{"compound": "Ac2 S2 Te1", "space_group": "P-3m1", "system": "(10-11) slab, 11.1 Å film", "method": "r2SCAN+SOC", "ionization potential [eV]": 2.81}
{"compound": "Bi2Sb2S3Se3", "space_group": "Pmc21", "system": "sheet, 2 layers", "method": "HISS", "remark": "doubtful", "ionization potential [eV]": 6.05}